According to DFT (r2SCAN), an O atom (bonded to 3 In and 1 Zn; 3.91 Å from the defect) at an O vacancy holding two H (charge 0; as two H on metals; the missing O was bonded to 2 Ga and 1 Zn; nearest metals Zn at 1.8 Å, Ga at 2.0 Å, Ga at 2.2 Å, In at 3.6 Å and Zn at 3.7 Å) in amorphous InGaZnO4 quenched at 270 K/ps (remark: not checked against measurements; a learned potential made the glass; includes a lasting rearrangement of the glass; with the core hole its sign may differ) has a ΔEB(O 1s, initial state) with respect to the pristine-film O average of -0.32 eV and an initial-state oxygen 1s core-electron binding energy minus that of the same atom without the defect of -0.07 eV.